First-principles data

| formula | symmetry | case | theory | remark | result |
|---|---|---|---|---|---|
| MnW5 | No. 65 | NM calculation | DFT-r2SCAN | - | density of states within about 0.4 eV of the Fermi energy 0.757 states/eV per atom |
| MnZn4Sn | No. 160 | - | DFT-PBEsol | - | density of states within about 0.4 eV of the Fermi energy 0.568 states/eV per atom; highest spin moment of any atom 3.647 Bohr magnetons |
| Mn2Ru5RhGa4 | No. 8 | under biaxial strain of +3% in the (010) plane, other dimensions fixed | DFT-r2SCAN | not the ground state | density of states within about 0.4 eV of the Fermi energy 0.644 states/eV per atom; spin polarization P close to the Fermi level 36.55 %; highest spin moment of any atom 3.650 Bohr magnetons; E_strain 33.55 meV/atom; avg. in-plane stress (+ = tension) 12.29 GPa |
| Sr3Li2Fe2O5Se2 | No. 139 | - | DFT (LDA) | - | density of states within about 0.4 eV of the Fermi energy 0.313 states/eV per atom; spin polarization P close to the Fermi level -28.01 %; highest spin moment of any atom 3.024 Bohr magnetons |
| NiVO4 | No. 12 | ε_[010] = +1.5%, uniaxial | DFT-r2SCAN | - | density of states within about 0.4 eV of the Fermi energy 0.199 states/eV per atom; spin polarization P close to the Fermi level 95.80 %; highest spin moment of any atom 0.932 Bohr magnetons; E_strain 1.607 meV/atom; uniaxial stress (+ tensile, − compressive) 3.353 GPa |
| W5MoN6 | No. 156 | +2% equibiaxial strain in (0001) | DFT-HSE06 | - | density of states within about 0.4 eV of the Fermi energy 0.576 states/eV per atom |
| Sc8Te3Se | Amm2 | - | DFT (LDA) | - | density of states within about 0.4 eV of the Fermi energy 0.913 states/eV per atom |
| MgFePdPt | Pmma | Pmma order with 100% unlike pairs | DFT-r2SCAN | - | density of states within about 0.4 eV of the Fermi energy 0.502 states/eV per atom; spin polarization P close to the Fermi level -53.53 %; highest spin moment of any atom 3.353 Bohr magnetons; energy relative to the Pmmm ordering -8.670 meV/atom |